Computed values

A boron interstitial defect (B<sub>i</sub>) in BiSbTe<sub>3</sub> in P2/m (alloy with an ordered atomic arrangement) was studied in r2SCAN+rVV10, where its nearest-neighbour B–Te distance, charge state +3 equals 2.27 Å and its nearest-neighbour B–Te distance, charge state +1 equals 2.29 Å.